| compound | symmetry | case | method | remark | result | experimental value |
|---|---|---|---|---|---|---|
| ReSeTe(001) slab | F-43m, cubic | 5.1 Å film | r²SCAN | - | surface energy per unit area 0.57 J m⁻² | - |
| YbAu3 | Pmmn, orthorhombic | - | HSE06 | - | calculated electronic band gap 0.00 eV | - |
| CaCu3Si3GeO12 | R-3, rhombohedral | - | B3LYP | - | Hill-averaged shear modulus G_H 164.0 GPa; Hill-averaged Young's modulus 403.5 GPa; maximum local spin moment 0.726 μ_B; mixing energy relative to CaCu3Ge4O12 and CaCu3Si4O12 in the Im-3 structure 6.256 meV per atom; Poisson's ratio ν_H in the Hill approximation 0.230; polycrystalline longitudinal elastic wave velocity v_l 9.247 km/s | - |
| Al2BP3(100) slab | Imm2, orthorhombic | 7.2 Å film | HSE06 | - | ionization potential 6.05 eV | - |
| La2Rh4AgAs3 | C222, orthorhombic | copper replacing rhodium (site 2 of 3), 1 in 12 | r²SCAN+SOC | - | DOS within ~0.4 eV of E_F 0.530 states/eV per atom | - |
| BeCd2HgTe4 | Pmm2, orthorhombic | neutral tellurium vacancy (next to 1 Be), 32-atom cell | HSE06 | - | calculated widest band gap in the vicinity of the Fermi level 1.615 eV; calculated highest occupied to lowest unoccupied eigenvalue gap 1.615 eV | - |
| Hf4GaC2Se | P-6m2, hexagonal | neutral hafnium vacancy (site 1 of 2), 32-atom cell, from the pure elements | MACE-MPA-0 (machine-learned potential) | - | E_f 3.57 eV | - |
| Ti6C3O2(110) slab | C2/m, monoclinic | 4.3 Å film | HSE06 | - | work function φ 3.12 eV | - |
| Cu2CdSiS2Se2 | Fmm2, orthorhombic | - | MACE-MPA-0 (machine-learned potential) | - | lowest q = 0 optical phonon frequency ν_opt (minus sign if imaginary) 47.33 1/cm | - |
| spinel Mg2VO4 | - | molybdenum replacing vanadium, 1 in 4 | GGA-PBEsol | - | a-axis lattice constant 8.374 Å; mean dopant–neighbour distance over the 4 closest atoms 1.900 Å; ΔV_atom/V_atom 1.690 % | - |
| Nb4CuGaC2(11-20) slab | P-6m2, hexagonal | 6.2 Å film | HSE12s | - | work function φ 3.39 eV | - |
| CoPtCu4(10-10) slab | P-3m1, trigonal | 4.5 Å film | r²SCAN | - | work function φ 4.74 eV | - |
| Zr2VFe3(10-10) slab | P6_3/mmc, hexagonal | 13.0 Å film | GGA-PBEsol | doubtful | total magnetic moment per atom 0.42 μB per atom | - |
| Ag2Ga2SSe3(100) slab | C2, monoclinic | 5.4 Å film | r²SCAN+D3(BJ) | - | surface energy per unit area 0.87 J m⁻² | - |
| Sr2AgGa | P2_1/m, monoclinic | barium replacing strontium (next to 4 Ag and 3 Ga), 1 in 16 | GGA-PBEsol | - | ΔE_sub 0.08 eV | - |
| LaNi2In(11-20) slab | P6_3/mmc, hexagonal | 11.0 Å film | GGA-PBEsol | - | work function φ 3.59 eV | - |
| NbW2Mo8 | C2/m, monoclinic | neutral carbon in an interstitial position, 33-atom cell | HSE06 | - | DOS within ~0.4 eV of E_F 0.425 states/eV per atom | - |
| PtSSe | Cm | - | rVV10 | - | calculated electronic band gap 0.00 eV | - |
| Ti2InN MAX phase | - | sodium replacing indium, 1 in 8 | r²SCAN | - | ΔE_sub 1.64 eV | - |
| MnRhP(010) slab | Pnma, orthorhombic | 3.6 Å film | HSE06 | - | DOS within ~0.2 eV of E_F 0.422 states/eV per atom; spin polarization ratio near the Fermi energy 35.40 % | - |
| Fe3RuCo2Ni2 | Fmm2, orthorhombic | - | GGA-PBEsol | - | DOS within ~0.4 eV of E_F 1.265 states/eV per atom; spin polarization ratio near the Fermi energy 6.32 %; maximum local spin moment 2.411 μ_B; mixing energy relative to Ru2CoNi and Fe2CoNi in the Pmmm structure 1.408 meV per atom | - |
| MnAuO3(100) slab | P2_1/m, monoclinic | 17.8 Å film | r²SCAN | not the ground state | maximum local spin moment 3.384 μ_B | - |
| Ti3ZnN | P6_3/mmc, hexagonal | neutral hydrogen in an interstitial position, 30-atom cell | HSE12s | - | DOS within ~0.4 eV of E_F 0.271 states/eV per atom | - |
| WIr2Rh | Amm2, orthorhombic | neutral tungsten vacancy (site 2 of 2), 32-atom cell | vdW-DF-C09 | - | DOS within ~0.4 eV of E_F 0.617 states/eV per atom | - |
| UPS | P4/nmm, tetragonal | neutral oxygen in an interstitial position, 24-atom cell, from the pure elements | LDA | doubtful: it includes the strain energy of another functional's geometry | E_f -2.01 eV | - |
| AlNbCN(11-20) slab | P3m1, trigonal | 6.4 Å film | GGA-PBEsol | - | conduction band minimum below the vacuum level 3.75 eV | - |
| PdPbF6 | R-3m | (11-20) surface, 3.7 Å film | r²SCAN | - | ionization potential 8.37 eV | - |
| Mg2BiVO6 | Cmcm, orthorhombic | selenium replacing oxygen (4-fold site), 1 in 24 | r²SCAN | - | a-axis lattice constant 8.014 Å; lattice constant b 12.48 Å; unit-cell edge length c 5.555 Å; mean dopant–neighbour distance over the 4 closest atoms 2.568 Å; ΔV_atom/V_atom 4.596 % | - |
| Sr5Tl3 | Fmmm, orthorhombic | neutral thallium vacancy (site 1 of 3), 32-atom cell | mTASK | - | DOS within ~0.4 eV of E_F 0.863 states/eV per atom | - |
| ZrTa2AlC2 | P6_3/mmc, hexagonal | neutral aluminum vacancy, 48-atom cell, from the pure elements | GGA-PBEsol | - | E_f 3.49 eV | - |
| MgScZn3 | P2_1/m, monoclinic | neutral scandium vacancy, 40-atom cell | HSE06 | - | DOS within ~0.4 eV of E_F 0.394 states/eV per atom | - |
| famatinite In0.25Ga0.75As | - | - | HSE06 | - | calculated widest band gap in the vicinity of the Fermi level 0.972 eV; calculated highest occupied to lowest unoccupied eigenvalue gap 0.972 eV | In0.25Ga0.75As (alloy, F-43m): band gap = 1.18 eV (film, strained on GaAs, optical measurement) |